a-HfO2 (6.7 OH/nm²), C atom (bonded to 3 H and N; one of 8 alike) of intact adsorbed Zr(NMe2)4, coverage = 0.84/nm2
functional: PBEsol ΔSCF on r2SCAN+rVV10 geometries
remark: its lab check passed, but had no case like this; one small patch, and a learned potential made the glass; at best metastable, as a reacted form is lower; a bond of the surface opens
C 1s binding energy (referenced to the vacuum level of the adsorbate-free surface, calibrated to one measured line): 290.29 eV

a-SiO2 (4.1 OH/nm²), C atom (in C8H18N2W; bonded to 3 H and C; one of 6 alike) of the adsorbed product of the step O-H* + O-W(NtBu)2(NMe2)* → (O)2W(NtBu)2* + HNMe2 (earlier: W(NtBu)2(NMe2)2 binds at O-H and loses NMe2 as HNMe2), coverage = 0.69/nm2
functional: HSE06 ΔSCF on r2SCAN+rVV10 geometries
remark: its lab check passed, but had no case like this; one small patch, and a learned potential made the glass; the surface is metastable, as it has a lower form; the product may have lower forms
C 1s binding energy (referenced to the vacuum level of the adsorbate-free surface, calibrated to one measured line): 289.84 eV

adsorbate-free W (110) facet, C atom (in C4F3; bonded to 2 C, and to 3 W of the surface) of reacted hexafluorobutadiene (split into 3 × F (on W) and C4F3 (on W)), coverage = 0.88/nm2
functional: RPBE ΔSCF on r2SCAN+rVV10 geometries
remark: its lab check passed, but had no case like this; other products may be lower
binding energy Eb of the carbon 1s level with respect to the Fermi energy after calibration to one experimental line: 284.18 eV

clean NiAl(110), C atom (bonded to H and 2 C; one of 5 alike) of intact adsorbed aniline, coverage = 1.08/nm2
functional: PBEsol ΔSCF on r2SCAN+rVV10 geometries
remark: its lab check passed, but had no case like this
binding energy Eb of the carbon 1s level with respect to the Fermi energy after calibration to one experimental line: 284.68 eV

Si3N4 (amorphous, 4.3 NH2 + 4.3 NH per nm²), C atom (bonded to 3 H and In; one of 3 alike) of intact adsorbed InMe3, coverage = 0.86/nm2
functional: PBEsol ΔSCF on r2SCAN+rVV10 geometries
remark: its lab check passed, but had no case like this; one small patch, and a learned potential made the glass; the surface is metastable, as it has a lower form; at best metastable, as a reacted form is lower
C 1s binding energy (referenced to the vacuum level of the adsorbate-free surface, calibrated to one measured line): 287.42 eV

adsorbate-free Ru (0001) facet, C atom (bonded to H, 2 C and Hf; one of 5 alike) of intact adsorbed HfCp2Me2, coverage = 0.99/nm2
functional: r2SCAN ΔSCF on r2SCAN+rVV10 geometries
remark: its lab check passed, but had no case like this; at best metastable, as a reacted form is lower; a charge-transfer final state, so the main line may lie higher
binding energy Eb of the carbon 1s level with respect to the Fermi energy after calibration to one experimental line: 285.24 eV

distorted cubic TaN(100) without adsorbates, C atom (bonded to 3 H and C; one of 2 alike) of intact adsorbed iPrOH, coverage = 0.65/nm2
functional: PBEsol ΔSCF on r2SCAN+rVV10 geometries
remark: its lab check passed, but had no case like this; the thin slab distorts; the surface is metastable, as it has a lower form; the slab is probably too thin, so it may be 0.4 eV off; the hole is probably overscreened in this small cell
binding energy Eb of the carbon 1s level with respect to the Fermi energy after calibration to one experimental line: 286.11 eV

clean (010)-oriented NiSi surface (Pnma convention, b shorter than a and c), C atom (bonded to O and 2 C, and to Si of the surface) of intact adsorbed hexafluoroacetylacetone (enol), coverage = 0.89/nm2
functional: PBEsol ΔSCF on r2SCAN+rVV10 geometries
remark: its lab check passed, but had no case like this; the thin slab distorts; the surface is metastable, as it has a lower form
binding energy Eb of the carbon 1s level with respect to the Fermi energy after calibration to one experimental line: 286.58 eV

clean Si(100)-p(2×2) with buckled dimers, C atom (bonded to 3 H and N; one of 10 alike) of intact adsorbed Ta(NMe2)5, coverage = 0.85/nm2
functional: PBEsol ΔSCF on r2SCAN+rVV10 geometries
remark: its lab check passed, but had no case like this; partly dissociated, with a bond stretched by over 18%; at best metastable, as a reacted form is lower
C 1s binding energy (referenced to the vacuum level of the adsorbate-free surface, calibrated to one measured line): 291.65 eV

bare RuAl(110), C atom (in C12H13Ru; bonded to H, 2 C and Ru, and to Ru of the surface) of reacted (benzene)(1,3-cyclohexadiene)ruthenium (split into C12H13Ru (on Al and Ru) and H (on Ru)), coverage 1.00 per nm²
functional: PBEsol ΔSCF on r2SCAN+rVV10 geometries
remark: its lab check passed, but had no case like this; other products may be lower
binding energy Eb of the carbon 1s level with respect to the Fermi energy after calibration to one experimental line: 284.80 eV

(111)-oriented CoSi2 with a bare surface ending in the atomic planes Si, Co, Si, C atom (bonded to 2 F and C, and to Si of the surface; one of 2 alike) of intact adsorbed hexafluorobutadiene, coverage = 0.91/nm2
functional: r2SCAN ΔSCF on r2SCAN+rVV10 geometries
remark: its lab check passed, but had no case like this; at best metastable, as a reacted form is lower
binding energy Eb of the carbon 1s level with respect to the Fermi energy after calibration to one experimental line: 287.99 eV

O/TiN(111) (1 ML in bulk-continuation N sites, 1/3 of the O present as OH), C atom (in C5H14AlO; bonded to 3 H and Al; one of 2 alike) of reacted AlMe2(OiPr) (turned into C5H14AlO (with H from the slab, on O)), coverage = 1.08/nm2
functional: RPBE ΔSCF on r2SCAN+rVV10 geometries
remark: its lab check passed, but had no case like this; an idealized termination; other products may be lower; the hole is probably overscreened in this small cell
binding energy Eb of the carbon 1s level with respect to the Fermi energy after calibration to one experimental line: 284.49 eV

hydroxyl-terminated α-Al2O3(0001) at a bridging OH coverage of 15.3 nm⁻², C atom (in C2H5Al; bonded to 3 H and C) of the adsorbed product of the step O-H* + O-AlEt2* → (O)2AlEt* + C2H6 (earlier: AlEt3 monomer binds at O-H and loses Et as C2H6), coverage = 0.73/nm2
functional: PBEsol ΔSCF on r2SCAN+rVV10 geometries
remark: its lab check passed, but had no case like this; the product may have lower forms
C 1s binding energy (referenced to the vacuum level of the adsorbate-free surface, calibrated to one measured line): 289.28 eV

hydroxylated monoclinic ZrO2(-111), with 4.5 bridging OH per nm², C atom (in CH3S; bonded to 3 H and S) of reacted MeSH (split into CH3S (on Zr) and H (on O)), coverage 0.75 per nm²
functional: PBEsol ΔSCF on r2SCAN+rVV10 geometries
remark: its lab check passed, but had no case like this; other products may be lower
C 1s binding energy (referenced to the vacuum level of the adsorbate-free surface, calibrated to one measured line): 289.45 eV

adsorbate-free Mo (110) facet, C atom (bonded to 3 H and N, and to Mo of the surface) of intact adsorbed Ta(NMe2)5, coverage = 0.89/nm2
functional: PBEsol ΔSCF on r2SCAN+rVV10 geometries
remark: its lab check passed, but had no case like this; partly dissociated, with a bond stretched by over 18%; at best metastable, as a reacted form is lower
binding energy Eb of the carbon 1s level with respect to the Fermi energy after calibration to one experimental line: 285.39 eV

adsorbate-free Ir (111) facet, C atom (bonded to H and 2 C, and to Ir of the surface; C-C 1.49 to 1.52 Å, C-surface Ir 2.19 Å) of intact adsorbed RuCp2, coverage = 0.98/nm2
functional: r2SCAN ΔSCF on r2SCAN+rVV10 geometries
remark: its lab check passed, but had no case like this; partly dissociated, with a bond stretched by over 18%; at best metastable, as a reacted form is lower
binding energy Eb of the carbon 1s level with respect to the Fermi energy after calibration to one experimental line: 284.01 eV